Simulation summary

Q: What does r²SCAN give for Li<sub>5</sub>N<sub>4</sub>Re (space group Pmmn)?
A: The cell volume per atom is 10.7 Å^3/atom.

Q: What does HSE06+SOC give for electrons in La2GeI2 (space group R-3m)?
A: The peak τ-scaled power factor σS²/τ at 300 K is 22 ×10¹⁰ W/(m K² s), the peak τ-scaled power factor σS²/τ at 600 K is 41 ×10¹⁰ W/(m K² s) and the peak τ-scaled power factor σS²/τ at 900 K is 58 ×10¹⁰ W/(m K² s).

Q: What does r²SCAN give for NZr<sub>4</sub> (space group Cmce)?
A: The rms atomic displacement of zirconium per Cartesian direction at 0 K is 0.036 angstrom and the rms atomic displacement of nitrogen per Cartesian direction at 0 K is 0.053 angstrom.

Task: estimate the r2SCAN+U result for Mg2CrV3O8 (space group R-3).
Answer: root mean square atomic displacement (Mg, ∥ c, 298 K) 0.070 angstrom, root-mean-square displacement of magnesium perpendicular to the c axis at 298 K 0.070 angstrom, root mean square atomic displacement (Cr, ∥ c, 298 K) 0.057 angstrom, root-mean-square displacement of chromium perpendicular to the c axis at 298 K 0.060 angstrom, root mean square atomic displacement (V, ∥ c, 298 K) 0.063 angstrom and root-mean-square displacement of vanadium perpendicular to the c axis at 298 K 0.061 angstrom

Task: estimate the r2SCAN+rVV10 result for AuBiO<sub>2</sub> (space group P2<sub>1</sub>/m) (at 600 kelvin).
Answer: cubic anharmonicity of the forces at classical thermal amplitudes as a percentage of the harmonic term 25, 100 × τ<sub>4ph</sub>⁻¹/τ<sub>total</sub>⁻¹ for heat-carrying modes 16 and wave-like tunneling share of κ<sub>L</sub> in percent 12

Task: estimate the r²SCAN result for cubic hafnium pyrophosphate (space group Pa-3).
Answer: cell volume per atom 15.0 Å^3/atom

Q: What does r2SCAN+rVV10 give for MnSe<sub>4</sub>Zr (space group C2/m)?
A: The upper limit of the phonon spectrum is 267 cm^-1, the mean vibrational frequency is 148 cm^-1, the Θ<sub>D</sub> from the first moment of the phonon DOS is 284 K, the largest phonon band gap is 0 cm^-1, the vibrational energy at 0 K is 27.5 meV/atom and the mass-specific isochoric heat capacity at 298 K is 0.308 J g⁻¹ K⁻¹.

Task: estimate the r²SCAN result for Bi<sub>2</sub>OSe<sub>2</sub> (space group Cmc2<sub>1</sub>) (remark: signs depend on the cell's orientation).
Answer: second-order non-linear optical coefficient d33 120 pm/V, second-order non-linear optical coefficient d31 -34.3 pm/V and second-order non-linear optical coefficient d32 -21.7 pm/V

Task: estimate the r2SCAN+rVV10 result for GeIn<sub>4</sub>Sb<sub>2</sub>Te (space group I-42m) (at 300 kelvin).
Answer: cubic anharmonicity of the forces at classical thermal amplitudes as a percentage of the harmonic term 19, 100 × τ<sub>4ph</sub>⁻¹/τ<sub>total</sub>⁻¹ for heat-carrying modes 20 and wave-like tunneling share of κ<sub>L</sub> in percent 2

Q: What does HSE06+SOC give for holes in K2TiS3 (space group C2/c)?
A: The thermoelectric power at 900 K and a carrier density of 1e+18 cm⁻³ is 713 μV K⁻¹, the thermoelectric power at 900 K and a carrier density of 1e+19 cm⁻³ is 514 μV K⁻¹, the thermoelectric power at 900 K and a carrier density of 1e+20 cm⁻³ is 317 μV K⁻¹ and the thermoelectric power at 900 K and a carrier density of 1e+21 cm⁻³ is 131 μV K⁻¹.

Q: What does r2SCAN+U give for Na2UF6 (space group P-3)?
A: The net magnetic moment μ is 0.00 μB per atom.

Q: What does r2SCAN+rVV10 give for Cl<sub>9</sub>Rb<sub>3</sub>Sc<sub>2</sub> (space group R-3c) (at 300 kelvin)?
A: The lattice contribution to the thermal conductivity parallel to a is 0.45 W m⁻¹ K⁻¹, the lattice thermal conductivity along the b axis is 0.45 W m⁻¹ K⁻¹ and the c-axis lattice thermal conductivity is 0.61 W m⁻¹ K⁻¹.

Task: estimate the r2SCAN+rVV10 result for GeTe<sub>4</sub>Zr (space group Cmc2<sub>1</sub>) (at 600 kelvin).
Answer: phonon thermal conductivity 1.8 W m⁻¹ K⁻¹, phonon thermal conductivity of the isotopically pure crystal 1.8 W m⁻¹ K⁻¹, κ<sub>lat</sub> (grain size 100 nm) 1.3 W m⁻¹ K⁻¹, lattice contribution to the thermal diffusivity 1.3 mm²/s, constant-volume heat capacity 1.37 MJ/(m³ K) and mode-heat-capacity-weighted average anharmonic linewidth as a percentage of frequency 3.0

Task: estimate the r2SCAN+rVV10 result for Bi<sub>8</sub>Te<sub>3</sub> (space group R-3m).
Answer: rms atomic displacement of bismuth per Cartesian direction at 298 K 0.123 angstrom and rms atomic displacement of tellurium per Cartesian direction at 298 K 0.108 angstrom

Q: What does r2SCAN+rVV10 give for As<sub>3</sub>Cs<sub>5</sub>Ge (space group Pnma) (at 300 kelvin)?
A: The phonon thermal conductivity is 0.31 W m⁻¹ K⁻¹, the phonon thermal conductivity of the isotopically pure crystal is 0.31 W m⁻¹ K⁻¹, the κ<sub>lat</sub> (grain size 100 nm) is 0.28 W m⁻¹ K⁻¹, the lattice contribution to the thermal diffusivity is 0.29 mm²/s, the constant-volume heat capacity is 1.05 MJ/(m³ K) and the mode-heat-capacity-weighted average anharmonic linewidth as a percentage of frequency is 5.1.

Q: What does r2SCAN+U+rVV10 give for O1-cobalt dioxide?
A: The theoretical band gap is 1.29 eV.